DFT results

formula	space group	case	method	remark	result	experiment
YRh3P	I4mm	Co substituting for Rh (12-fold site), 1 in 15	HSE06	-	substitution energy 1.74 eV	-
In2GeSTe2	I4mm	(110) surface, 8.9 Å film	HSE06	doubtful: it includes the strain energy of another functional's geometry	surface energy 0.11 J/m2	-
intermetallic Ti2PdIn	P4/mmm, No. 123	neutral interstitial C atom, supercell of 32 atoms	r2SCAN+SOC	doubtful: the average over energy may be far from the value at the Fermi level itself, and can even change the other way	density of states within about 0.4 eV of the Fermi level 1.027 states/eV per atom	-
intermetallic Ta6Nb5	C2/m, No. 12	neutral Ta vacancy (site 3 of 3), supercell of 33 atoms	r²SCAN	-	mean outward shift of the defect site's first shell of neighbours -0.117 Å; largest shift of a host atom 0.155 Å	-
W2CrSe4Te2	P3m1, No. 156	N at the Se position (site 1 of 4), 1 of 16 replaced	r2SCAN+rVV10	doubtful: the moment doesn't fit the electron count, so bands are partly filled on this k-mesh	net spin moment of the cell 10.62 μB; largest spin moment on one atom 3.068 μB	-
europium iron silicide EuFe2Si2	I4/mmm, No. 139	La at the Eu position, 1 of 5 replaced	PBEsol	-	lattice constant a 3.952 Å; lattice constant c 9.736 Å; mean distance from the doped site to its 16 nearest neighbours 3.126 Å; change in volume per atom 1.049 %	-
zinc molybdenum oxide Zn3Mo2O9	P21/m, No. 11	H at the O position (site 7 of 7), 1 of 18 replaced	r2SCAN+rVV10	-	net spin moment of the cell 1 μB	-
A15 Nb3Si	Pm-3n	-	SG4	-	density of states within about 0.4 eV of the Fermi level 1.066 states/eV per atom	-
cerium platinum rhodium boride CePt2RhB	P4/mmm, No. 123	-	v2-sregTM	-	spin polarisation near the Fermi level 53.18 %; largest spin moment on one atom 0.761 μB	-
PbFAt	P4/nmm	sheet, 1 layer	HSE06	-	ionization potential 6.48 eV	-
NaHgSe	C2/m	(010) surface, 5.4 Å film	PBEsol	-	surface energy 0.22 J/m2	-
WMo2Se2Te4	P-6m2, No. 187	Bi at the Te position (site 2 of 2), 1 of 16 replaced	LDA	doubtful: it includes the strain energy of another functional's geometry	substitution energy 1.34 eV	-
Ta2TiSiC4	P3m1, No. 156	-	PET-OMAD-S (machine-learned potential)	-	shear modulus (Hill average) 77.00 GPa; Young's modulus (Hill average) 204.2 GPa; elastic constant C11 308.8 GPa; elastic constant C12 133.6 GPa; elastic constant C13 134.9 GPa; elastic constant C33 338.7 GPa	-
V2Mn3Al	P4/mmm	(110) surface, 8.1 Å film	PBEsol	doubtful	magnetic moment 0.48 μB/atom	-
Be2SeTe	I-42d	P substituting for Se, 1 in 16	PBEsol	-	substitution energy 1.87 eV	-
cobalt boride CoB	Pnma, No. 62	(110) facet, 3.9 Å thick film	MVS	-	calculated band gap 0.00 eV	bulk CoB (Pnma): band gap 0 eV (a metal, no gap)
ordered W0.75Mo0.25STe	Cm, No. 8	-	r2SCAN+rVV10	-	formation energy -0.55 eV/atom	-
tantalum vanadium oxide TaVO5	Pnma, No. 62	-	LDA	-	calculated widest gap near the Fermi level 2.066 eV; calculated gap between filled and empty levels 2.066 eV	-
strontium tantalum oxide Sr6TaO8	Fm-3m, No. 225	Na at the Sr position, 1 of 12 replaced	HSE06	-	density of states within about 0.4 eV of the Fermi level 0.143 states/eV per atom	-
tin cobalt germanide SnCo3Ge2	P6/mmm, No. 191	-	optB86b-vdW	-	density of states within about 0.4 eV of the Fermi level 0.556 states/eV per atom	-
Sb6S4Se2Te3	Cm, No. 8	nanosheet, 1-layer slab	r2SCAN+rVV10	-	hole mass (harmonic mean over directions) 0.351 m_e	-
Mg2Cd4S3Se3	P3m1	neutral S vacancy (next to 3 Cd and 1 Mg), 36-atom cell	HSE06	-	calculated widest gap near the Fermi level 1.967 eV; calculated gap between filled and empty levels 1.967 eV	-
skutterudite CeFe4As12	-	neutral interstitial N atom, pure-element reservoirs, 34-atom supercell	PBEsol	-	formation energy 2.22 eV	-
EuFCl	P4/nmm, No. 129	(100) facet, 4.0 Å thick film	PBEsol	-	surface energy 0.33 J/m2	-
intermetallic FeCo3	I4/mmm, No. 139	-	HSE06	-	magnetic moment 2.14 μB/atom	-
rhombohedral perovskite BiAlO3	-	P at the Al position, doped with 7.14% phosphorus	r²SCAN	-	lattice constant a 5.373 Å; lattice constant c 13.39 Å; mean distance from the doped site to its 6 nearest neighbours 1.731 Å; change in volume per atom 0.215 %	-
intermetallic Sc2Hf2Zr	R-3m, No. 166	(0001) facet, 13.0 Å thick film	optB88-vdW	-	work function 4.64 eV	-
silver tin telluride Ag2SnTe3	Fdd2, No. 43	(010) facet, 13.5 Å thick film	HSE06	-	ionization potential 5.44 eV	-
Ti3SiO8	Cm	V substituting for Ti (5-fold site), 1 in 9	B3PW91	-	calculated widest gap near the Fermi level 3.323 eV; calculated gap between filled and empty levels 3.323 eV; net spin moment of the cell 1 μB; largest spin moment on one atom 0.961 μB	-
Sr2ZnNBi	P21/m, No. 11	(010) facet, 8.4 Å thick film	SCAN+rVV10	-	ionization potential 3.67 eV	-
CaY5Ru4	P4/mmm	-	PBEsol	-	density of states within about 0.2 eV of the Fermi level 0.622 states/eV per atom; shear modulus (Hill average) 33.98 GPa; Young's modulus (Hill average) 88.19 GPa; elastic constant C11 170.5 GPa; elastic constant C12 40.06 GPa; elastic constant C13 38.98 GPa	-
HgAl3GaSb4Te	Pm, No. 6	-	r²SCAN	-	density 5.271 g/cm³; mean distance to the nearest neighbour 2.668 Å; lattice constant a 7.615 Å; lattice constant b 4.413 Å; lattice constant c 18.28 Å; β of the conventional cell 97.87 °	-